{"formula": "HfZr2TaO8", "sg": "P-4m2", "case": "-2% biaxial strain in the (100) plane", "xc": "GGA-PBEsol", "remark": "doubtful", "density of states within about 0.4 eV of the Fermi level [states/eV per atom]": 0.297}
{"formula": "Sb2Te3", "sg": "R-3m", "case": "-4.5% biaxial strain in the (0001) plane", "measured": "unstrained Sb2Te3 (R-3m): band gap = 0.3 eV (300 K)", "xc": "HSE", "calculated band gap [eV]": 0.0}
{"formula": "WMoS2Se2", "sg": "No. 164", "case": "+1% uniaxial strain along [1-100], other dimensions held", "xc": "PET-MAD-S 1.6+D3(BJ) (machine-learned potential)", "energy relative to the unstrained cell [meV/atom]": 1.248, "uniaxial stress, positive in tension [GPa]": 2.030}
{"formula": "KAgIn2Te4", "sg": "No. 82", "xc": "GGA-PBE", "remark": "doubtful", "hole mass (harmonic mean over directions) [m_e]": 0.318}
{"formula": "AgO4I", "sg": "No. 121", "case": "-2% biaxial strain in the (001) plane", "measured": "unstrained AgO4I (I41/a): density = 5.57 g/cm³", "xc": "PBE+D3(BJ)", "lattice constant a [Å]": 5.105, "lattice constant c [Å]": 7.298, "density [g/cm³]": 5.216, "mean distance to the nearest neighbour [Å]": 1.902, "shortest distance from I to its first shell of neighbours [Å]": 1.807, "longest distance from I to its first shell of neighbours [Å]": 1.807}
{"formula": "MoRuN", "sg": "No. 119", "case": "at 4 GPa", "xc": "r2SCAN+rVV10", "density of states within about 0.2 eV of the Fermi level [states/eV per atom]": 0.779}
{"formula": "Ti3Bi", "sg": "No. 194", "xc": "PET-MAD-S 1.6 (machine-learned potential)", "volume [Å³/atom]": 19}
{"formula": "BaAg3Ga4", "sg": "P4/mmm", "xc": "RPBE", "density of states within about 0.2 eV of the Fermi level [states/eV per atom]": 0.469}